tetragonal NbW2Re (space group P4mm, no. 99) / PET-OMat-S (machine-learned potential) (remark: without LO-TO splitting) / maximum zone-center phonon frequency (no LO-TO splitting) 244 1/cm
orthorhombic Au2AgGe (space group Amm2, no. 38), cell parameters taken from Au2AgSn / r2SCAN+rVV10 / electronic DOS in a window of about ±0.2 eV centered on the Fermi energy 0.342 states/eV per atom
trigonal InGa2BN4 (space group P3m1, no. 156) / GFN1-xTB (tight binding) / cell volume per atom 12.0 Å3/atom
monoclinic ordered In0.75Al0.25N (space group Pm, no. 6), +2% uniaxial strain parallel to [100] / r2SCAN / m_e* 0.10 m0
cubic VS2 (vanadium(IV) sulfide) (space group Pa-3, no. 205) / PBEsol / electronic DOS in a window of about ±0.4 eV centered on the Fermi energy 0.906 states/eV per atom / spin polarisation of the electronic states near the Fermi level 54.02 % / largest on-site spin moment 1.301 Bohr magnetons / relative energy vs. the P42/mnm polymorph 158.9 meV atom⁻¹
trigonal Fe2CoNi (space group P3m1, no. 156) / EAM (force field) (remark: without LO-TO splitting) / maximum zone-center phonon frequency (no LO-TO splitting) 291 1/cm
cubic perovskite BaMoO3 (space group Pm-3m) / PBE / bulk modulus B_0 175 GPa
MgZn3O4 (space group P3m1), +1% biaxial strain in the (0001) plane / PBEsol / cell volume per atom 12.0 Å3/atom
monoclinic Li2P3 (space group C2/m, no. 12), pressurized to 1.5 GPa / PBE+D3(BJ) / cell volume per atom 17.3 Å3/atom
monoclinic Ga5AlP6 (space group Pm, no. 6) / PET-OMat-S (machine-learned potential) / ΔH_f -0.46 eV/atom
trigonal CCr2 (space group P-3m1, no. 164) / PBE / ΔH_f -0.04 eV/atom
NaYAsBr (space group P4/mmm), -1% biaxial strain in the (001) plane / optB88-vdW (remark: without LO-TO splitting) / maximum zone-center phonon frequency (no LO-TO splitting) 203 1/cm